DFT-r2SCAN run on SrAuAl6 (P4/mmm) finished: shear modulus = 44 GPa, modulus of elasticity in tension = 111 GPa
DFT-r2SCAN run on ordered V5Ge1.5Si1.5 (Fmm2) finished: shear modulus = 123 GPa, modulus of elasticity in tension = 292 GPa